DFT results

hybrid DFT (HSE06) run on monoclinic HfO2 (P21/c), Mg on Hf's site next to Nb on Hf's site, in its lowest form at each charge (remark: the supercell may bias an open shell's anisotropy; not checked against measurements) finished: dΔE_f/dε for (001) in-plane biaxial strain (positive in tension), q = -2, ε_F = 0 at the VBM = -26 meV/%, ∂E_form/∂ε for [100] uniaxial loading with free lateral relaxation, tensile strain positive, charge -2, Fermi energy at the VBM = -72 meV/%
HSEsol run on alpha-quartz SiO2, gallium dopant on a silicon site complexed with an arsenic dopant on a silicon site (Ga_{Si}–As_{Si}), lowest-energy structure taken separately for each charge (remark: the supercell may bias an open shell's anisotropy; not checked against measurements) finished: dΔE_f/dε for (001) in-plane biaxial strain (positive in tension), q = +1, ε_F = 0 at the VBM = 15 meV/%, dE_f/dε for uniaxial stress ∥ [100] (ε > 0 in tension, q = +1, E_F = E_VBM, min. over orientations) = -2 meV/%, maximum strain derivative of the defect formation energy over orientations, uniaxial tension along [100], charge state +1, Fermi level at the VBM = 23 meV/%